Simulation summary

a (11$\bar{2}$0)-oriented rhombohedral GeSc$_{2}$Te surface (space group R3m, #160) (7.9 Å thin film) was studied in PBEsol, where its density of states N(E) averaged over approximately E$_{F}$ ± 0.2 eV equals 0.386 states/eV per atom. The (100) surface of Ta4AlSi (space group I422) (12.4 Å film) was studied in HSE12s, where its work function Φ equals 3.7 eV. a (11$\bar{2}$0)-oriented rhombohedral AsCa$_{2}$I surface (space group R$\bar{3}$m, #166) (10.8 Å thin film) was studied in PBEsol, where its E$_{vac}$ − E$_{VBM}$ equals 3.8 eV. Within AM05, a (010)-oriented orthorhombic AlCu$_{3}$Ti$_{2}$ surface (space group Cmmm, #65) (6.3 Å thin film) is found to have a magnetic moment of 0.2 μ_B/atom. Within PBEsol, tetragonal ordered MgGe$_{0.5}$Sn$_{0.5}$N$_{2}$ (space group I$\bar{4}$, #82) (remark: doubtful: it relaxed to a cell whose proportions differ from the given one's by over 8%) is found to have a volume of 13 Å^3/atom. Neutral Pd on the Ag site in tetragonal AgPdZr$_{4}$ (space group P4/mmm, #123) (periodic cell with 24 atoms) was studied in r²SCAN, where its max. displacement of host atoms equals 0.038 Å. Within PBEsol, rhombohedral BaPdZn$_{2}$ (space group R3m, #160) is found to have a frequency of the lowest Γ-point optical mode (negative values denote imaginary frequencies) of 48.95 cm-1. Within PBEsol, a (10$\bar{1}$0)-oriented hexagonal Ni$_{2}$U surface (space group P6$_{3}$/mmc, #194) (12.6 Å thin film) (remark: doubtful) is found to have a magnetic moment of 0.4 μ_B/atom. Within MACE-MPA-0 (machine-learned potential), a (010)-oriented orthorhombic AgS$_{3}$ScSn surface (space group Cmcm, #63) (6.8 Å thin film) is found to have a γ$_{surf}$ of 0.1 J/m2. Ga on the Zn site in hexagonal Au$_{3}$SrZn$_{2}$ (space group P6/mmm, #191) (site fraction 1/12) was studied in WC, where its density of states N(E) averaged over approximately E$_{F}$ ± 0.4 eV equals 0.385 states/eV per atom. a (001)-oriented orthorhombic Fe$_{2}$GeO$_{5}$ surface (space group Cmcm, #63) (14.2 Å thin film) was studied in HSE12s, where its calculated VBM–CBM gap equals 2.6 eV. a (110)-oriented cubic AgCuInSc surface (space group F$\bar{4}$3m, #216) (6.9 Å thin film) was studied in AM05, where its density of states N(E) averaged over approximately E$_{F}$ ± 0.2 eV equals 0.687 states/eV per atom.